Calculated properties

crystal & symmetry & system & method & density of states within about 0.4 eV of the Fermi level [states/eV per atom] \\
\hline
orthorhombic Co₂HfSi₂ & Fmmm, no. 69 & - & DFT-LDA & 0.577 \\
hexagonal TiNbGaC & P6̄m2, no. 187 & Hf_Nb defect, substituted fraction x = 1/8 & r2SCAN+SOC & 0.309 \\
trigonal Hf₂VC₃ & P3̄m1, no. 164 & N_C defect (next to 3 Hf and 3 V), substituted fraction x = 1/12 & HSE & 0.245 \\
tetragonal La₂TaIr₃Si₄ & P4̄m2, no. 115 & W_Ta defect, substituted fraction x = 1/4 & HISS & 0.447 \\